| formula | symmetry | functional | remark | electron band mass [m0] |
|---|---|---|---|---|
| AlGaHgSe2 | C2/m | mTASK | doubtful | 0.40 |
| AlCLi | F-43m | TM | - | 0.26 |
| Rb2PdF3Cl | Amm2 | mBEEF | doubtful | 2.02 |
| Ag2F6Pt | R-3 | LDA | doubtful: it relaxed to a cell whose proportions differ from the given one's by over 8% | 3.77 |
| Al3InS4Se2 | Cm | LDA | - | 0.30 |
| BaNb2O8Ti | P-3m1 | GGA-PBEsol | - | 1.16 |
| In2Ga2STe3 | P3m1 | HSE06+D3(BJ) | - | 0.13 |
| Nb4Rh4Ga2BiSb | I-4 | HSEsol | doubtful | 0.25 |
| InGa5P6 | P31m | SCAN+rVV10 | - | 0.17 |
| SSi2Te3 | C2 | r²SCAN | - | 0.74 |
| BrCaNSr | P-3m1 | HSE | doubtful | 0.74 |
| RbSbTe2 | R3m | r²SCAN | - | 0.16 |
| AsLaMnO6 | P312 | r²SCAN | - | 1.23 |
| Br2Cl4HfNa2 | I4/m | AM05 | doubtful | 3.04 |
| InLiO4Zn2 | I-42m | AM05 | - | 0.23 |
| KN3 | R-3m | BLYP+D3(BJ) | - | 1.22 |
| AuGaS2 | Cc | GGA-PBEsol | - | 0.25 |
| Mg2CdZnO4 | P-4m2 | GGA-PBEsol | - | 0.24 |
| Hg3S2SeTeZn | Cm | HSE | - | 0.05 |
| BaCa3O5Sr | Cm | r²SCAN | - | 0.56 |
| AlNbO6Sn2 | Pmm2 | r2SCAN+rVV10 | doubtful | 0.96 |
| FO4Sb2Tl | C2/m | mTASK | - | 0.75 |
| Hf2O6PbSr | Imm2 | GGA-PBEsol | - | 0.48 |
| Mg4S3Te | P-43m | AM05 | - | 0.30 |
| Sr2In2Si2PN5 | P1 | r2SCAN+SOC | - | 0.32 |
| Ba2IO6Tl | R-3 | MS-PBEl | - | 0.64 |
| AlInS5Te | P1 | LDA | - | 0.81 |
| HgMg2S2Se | R3m | optB88-vdW | - | 0.12 |
| Bi3SSe2Te3Tl3 | Cm | sX-LDA | - | 0.11 |
| BiF4K | I41/amd | HSE | - | 1.09 |
| AsB4P3 | P-43m | MS1 | - | 0.32 |
| Ba2GaO3Br | P4/nmm | PBEsol+D3(BJ) | - | 0.34 |